MACE-MPA-0+D3(BJ) (machine-learned potential) gives trigonal selenium (space group P3_221, trigonal) a bulk modulus B of 21 GPa. In the lab, it shows a bulk modulus of 9.1 GPa (hexagonal, 298 K). MACE-MPA-0 (machine-learned potential) predicts that Fe5Co5PtNi (space group Imm2, orthorhombic) has a bulk modulus B of 200 GPa. r2SCAN gives TiMo2AlC2 (space group P63/mmc) a bulk modulus B of 233 GPa. MACE-MPA-0 (machine-learned potential) predicts that Fe7GaAl4 (space group P-3m1) has a bulk modulus B of 148 GPa. LDA predicts that RuNi3 (space group Pm-3m) has a bulk modulus B of 283 GPa. PET-OMat-S (machine-learned potential) predicts that Cs2MgClI3 (space group Immm, orthorhombic) has a bulk modulus B of 13 GPa. HSE03 gives W3Ru2Ni (space group P4/mmm, tetragonal) a bulk modulus B of 309 GPa. MEAM (force field) gives CoCu (space group Pm-3m, cubic) a bulk modulus B of 156 GPa. PBEsol predicts that CaCu4Sb12 (space group Im-3) has a bulk modulus B of 65 GPa. PET-MAD-S 1.6 (machine-learned potential) gives BaZnCd6 (space group P4/mmm) a bulk modulus B of 41 GPa. SevenNet-0 (machine-learned potential) gives Lu4CSe3 (space group Cmmm, orthorhombic) a bulk modulus B of 86 GPa. PET-OMat-S (machine-learned potential) gives ZrRuCoGa (space group F-43m, cubic) a bulk modulus B of 179 GPa. SevenNet-l3i5 (machine-learned potential) gives CrCu3 (space group I4/mmm) (remark: not the ground state) a bulk modulus B of 126 GPa. PBEsol gives KTiTe2 (space group R3m, rhombohedral) a bulk modulus B of 34 GPa. PBEsol gives RbUF6 (space group R-3) a bulk modulus B of 11 GPa. r2SCAN predicts that Lu3In5 (space group Cmmm) (on the lattice of Sc3In5) has a bulk modulus B of 88 GPa. MACE-MPA-0 (machine-learned potential) gives In4AlP2As3 (space group R3m, rhombohedral) a bulk modulus B of 63 GPa. rVV10 gives Ca2CrO3Br (space group P4/nmm, tetragonal) (remark: not the ground state) a bulk modulus B of 58 GPa. SevenNet-0 (machine-learned potential) predicts that Pd8Cu3 (space group C2/m) has a bulk modulus B of 162 GPa. PET-OMat-S (machine-learned potential) predicts that Ti3PtB4 (space group Pmmm, orthorhombic) has a bulk modulus B of 223 GPa. HSE06 gives V5Tl (space group Cmmm, orthorhombic) a bulk modulus B of 177 GPa. PBEsol gives Sr2FeAsO6 (space group I4/m, tetragonal) (ferromagnetic configuration) a bulk modulus B of 168 GPa. r2SCAN predicts that TaAuGa2 (space group P4/mmm, tetragonal) has a bulk modulus B of 159 GPa. r2SCAN predicts that La4ZnAg5 (space group Amm2, orthorhombic) has a bulk modulus B of 51 GPa. r2SCAN predicts that Ca2MgS3 (space group P-3m1, trigonal) has a bulk modulus B of 67 GPa. PET-OMat-S (machine-learned potential) gives Cs2AgCoCl6 (space group P-3m1) (on the lattice of Rb2AgCoCl6) a bulk modulus B of 14 GPa. PBEsol gives Al6NAs5 (space group R3, rhombohedral) a bulk modulus B of 82 GPa. EAM (force field) predicts that Fe4Pt3Pd (space group C2/m) has a bulk modulus B of 206 GPa. PBEsol gives ZrCo3 (space group Pm-3m, cubic) a bulk modulus B of 193 GPa. PBEsol predicts that CdZr3Se (space group Cmcm, orthorhombic) has a bulk modulus B of 108 GPa. PBEsol predicts that RuCoAg2Al6 (space group P3m1, trigonal) (in the RuCoCu2Al6 lattice) has a bulk modulus B of 183 GPa. SevenNet-0 (machine-learned potential) predicts that Gd9ZnGa2 (space group Cmmm) has a bulk modulus B of 42 GPa.